DFT results

crystal	space group	system	functional	remark	result	experiment
VMgO₃	Cmcm, No. 63	+0.8% biaxial strain in the (100) plane	revTPSS	-	largest atomic spin magnetic moment 0.977 Bohr magnetons	-
SnMnSr₂O₆	I4/m, No. 87	-1.2% biaxial strain in the (001) plane	DD-r²SCANH	-	largest atomic spin magnetic moment 2.861 Bohr magnetons	-
MnTe	Cmc2₁, No. 36	+0.8% uniaxial strain along [100]	PBEsol+SOC	-	largest atomic spin magnetic moment 4.027 Bohr magnetons; largest absolute orbital contribution to an atom's magnetic moment 0.036 Bohr magnetons	unstrained MnTe (NiAs type, P63/mmc): ordered moment = 5 μB (for Mn)
MnCaF₆	R-3m, No. 166	on the lattice of SrMnF6	N12	-	largest atomic spin magnetic moment 2.635 Bohr magnetons	-
NbGdO₄	I4₁/amd, No. 141	-	DFT (PBEsol)	-	largest atomic spin magnetic moment 6.875 Bohr magnetons	-
VHfF₆	Fm-3m, No. 225	on the lattice of HfNbF6	HSE06 hybrid DFT	-	largest atomic spin magnetic moment 2.726 Bohr magnetons	-
Cs2KCuF6	Fm-3m	-2.4% biaxial strain in the (111) plane, other dimensions held	r²SCAN+rVV10	-	largest atomic spin magnetic moment 1.234 Bohr magnetons; elastic strain energy 6.906 meV/atom; average in-plane normal stress (+ tensile, − compressive) -2.823 GPa	-
PtNiBr₆	R-3, No. 148	-	BLYP	not the ground state	largest atomic spin magnetic moment 1.186 Bohr magnetons	-
WMnSrBaO₆	F-43m, No. 216	-	HSE12s	-	largest atomic spin magnetic moment 4.448 Bohr magnetons	-
Nb₂NiO₆	C2/m, No. 12	-	MVS	-	largest atomic spin magnetic moment 1.727 Bohr magnetons	-
SrRuTeO6	P312	-2.4% uniaxial strain along [0001]	r2SCAN meta-GGA	-	largest atomic spin magnetic moment 1.300 Bohr magnetons; elastic strain energy 2.299 meV/atom; σ_uniaxial (tensile > 0) -2.162 GPa	-
SnNiCu₂O₄	P2/m, No. 10	-	PBEsol+SOC	-	largest atomic spin magnetic moment 1.503 Bohr magnetons; largest absolute orbital contribution to an atom's magnetic moment 0.130 Bohr magnetons	-